DFT results

Calculations on an O atom (bonded to 2 In and 1 Ga; 3.32 Å from the defect) at an O vacancy holding two H (charge +2; as one H on metal and a hydroxyl; the missing O was bonded to 2 In and 2 Zn; nearest metals Zn at 1.9 Å, Zn at 2.0 Å, In at 2.3 Å, In at 2.7 Å and Ga at 3.5 Å) in a-InGaZnO4 at a low density of 5.24 g/cm³ with HSE06 on r²SCAN geometries (remark: such values missed their lab check; a learned potential made the glass) yield a quadrupole coupling C_Q of ¹⁷O of 4.99 MHz.

With r²SCAN+rVV10, we obtain for Hf(NMe2)4 adsorbed on hydroxylated monoclinic ZrO2(-111), with 4.5 bridging OH per nm² (coverage 0.75 per nm², intact) (remark: a bond of the surface opens) a net Bader charge on the adsorbate of 0.07 e and a vacuum level shift on adsorption of -0.27 eV.

Calculations on titanium disilicide (TiSi2) in Fddd, no. 70 (Si excess of 0.2 at.%, cell axes labeled in order of increasing length) with RPBE + transition-state theory with r²SCAN vibrations (remark: the same calculation in r2SCAN missed its lab check on diffusion in compounds; leaves out a mechanism that could be faster; a lower path may exist) yield a Arrhenius activation energy at 300 °C of the net-transport (not tracer) diffusivity of Si (along a) of 1.45 eV, a log10 of the net-transport (not tracer) diffusivity of Si in cm²/s at 100 °C (along a) of -22.7, a log10 of the net-transport (not tracer) diffusivity of Si in cm²/s at 300 °C (along a) of -15.9 and a log10 of the net-transport (not tracer) diffusivity of Si in cm²/s at 400 °C (along a) of -14.0.

Calculations on an Ni_6 cluster adsorbed on the α-cristobalite SiO2(101) surface at a coverage of 4.9 single silanols/nm² (lowest-energy structure found, unreacted with the surface) with HSE06+D3(BJ)//r²SCAN+rVV10 (remark: the same calculation in r2SCAN+rVV10 missed its lab check; may include a change of the surface itself; rests on an intact structure that is metastable against reacting with the surface) yield a binding energy per atom against isolated adatoms (positive if bound) of 1.38 eV, a binding energy per atom against free atoms (positive if bound) of 2.03 eV and an energy to split into adsorbed clusters of 4 and 2 atoms of 2.06 eV.

With r²SCAN ΔSCF on r²SCAN+rVV10 geometries, we obtain for a Cl atom (bonded to Ta, and to 2 Ru of the surface) of intact adsorbed TaCl5 on O-precovered Ru(0001) (0.25 ML, hcp sites, 2×2) (adsorption density 0.99 nm⁻²) (remark: its lab check passed, but had no case like this) a core-level Cl 2p3/2 binding energy (from the Fermi level, calibrated to one measured line) of 198.82 eV.

Calculations on the reaction Hf(NMe2)4 → Hf(NMe2)3* + NMe2* (dissociative adsorption) on bare (-111) surface of monoclinic HfO2 (1.31 nm² surface cell) with HSE06-D3(BJ)//r²SCAN+rVV10 (remark: not checked against measurements; other bonds change too) yield a reaction energy (from the separated reactants to the product) of -3.28 eV.

Calculations on a divacancy (V2) (VC–VC) in diamond (carbon) (ground-state configuration in each charge state) with DD-r²SCAN (remark: the spin is unsure) yield a transition level above valence band (-1/-2) of 3.23 eV, a pressure coefficient of the transition level's height above the valence band (-1/-2) of -1 meV/GPa and a pressure coefficient of the transition level's depth below the conduction band (-1/-2) of 6 meV/GPa.

Calculations on the etch step (*Si)SiCl3 → *SiCl + SiCl2(g) (SiCl2 leaving; once the site has reacted with 2 HCl) on Si0.5Ge0.5(100)-(2×1) with one Cl per dimer atom (1.22 nm² surface cell) with r²SCAN+rVV10 (remark: includes the strain of a crowded layer; one random arrangement of the alloy) yield a zero-point correction to the activation barrier of -0.03 eV and a zero-point correction to the reaction energy (to the separated products) of -0.06 eV.